DLPNO-CCSD(T)/CBS//B3LYP-D4 plus ωB97M-V/SMD solvation gives the aqueous cleavage of the Si-C bond of Si(OH)3-CH2SiH3 (a cluster model of SiC or SiCO) by OH⁻ (1 further explicit water, etchant at 1 mol/L, associative path) (remark: this method missed its lab check; with so few waters the separated reactants lie too high, so the etchant seems too reactive) a ΔG‡ at 25 °C (maximum rise in G from the reactants or any prior minimum) of 89.2 kJ mol⁻¹ and a log10 of the pseudo-first-order Eyring rate constant per bond in s⁻¹ at 25 °C and 1 mol/L etchant of -2.8.
r²SCAN+rVV10 predicts that an antiparallel bilayer of PtSe2 on HfSe2 in AbC CbA stacking (sites lettered from the bottom, anions in capitals, strained to a common lattice) (remark: not checked against measurements) has a relative energy ΔE (reference: AbC AcB stacking) of 85.50 meV per unit cell, an interlayer gap Δz between the interfacial atomic planes of 3.753 angstrom and a ΔV (top vacuum − bottom vacuum) of 100.0 mV.
DFT (LDA) predicts that ZB AlN containing 4.17% zinc and 2.08% vanadium (cation basis) (stress-free, one quasi-random Al45Zn2VN48 cell) (remark: not checked against measurements) has an energy above the wurtzite phase of 50.5 meV per formula unit.
HSE06 ΔSCF on r²SCAN+rVV10 geometries gives a Sn atom (in C8H26N4Sn; bonded to 4 N, and to O of the surface) of reacted Sn(NMe2)4 (turned into C8H26N4Sn (with H2 from the slab, on O)) on α-quartz SiO2(0001) with a geminal silanol density of 9.7 nm⁻² (coverage 0.70 per nm²) (remark: not checked against measurements; other products may be lower) a core-level Sn 3d5/2 binding-energy shift (relative to Sn bonded to 4 N in gaseous Sn(NMe2)4) of 1.58 eV.